In replacing Si (In_{Si}) in B12 Mg1 Si2 (Pnma) (Wyckoff position 4c at (0.08, 0.25, 0.87), growth conditions giving the defect its lowest formation energy) was studied in r2SCAN with HSE06 band edges (remark: further charges may be stable), where its formation energy (E_F = E_g/2) equals 3.10 eV.

Within r2SCAN with HSE06 band edges, Co replacing Zr (Co_{Zr}) in Cu1 In1 Se3 Zr1 (Cmcm) (at the chemical potential limit most favorable to the defect) (remark: further charges may be stable) is found to have a formation energy (E_F = E_g/2) of 1.16 eV.

Within r2SCAN+rVV10 with HSE06 band edges, N replacing Sn (N_{Sn}) in antiperovskite Sr3SnO (Pm-3m) (at the chemical potential limit most favorable to the defect) is found to have a formation energy (E_F = E_g/2) of 2.98 eV.

Within r2SCAN with HSE06 band edges, N replacing O (N_{O}) in post-titanite CaGe2O5 (4h site at (0.16, 0.07, 0.5), under the most favorable growth conditions for the defect) (remark: further charges may be stable) is found to have a formation energy (E_F = E_g/2) of 2.41 eV.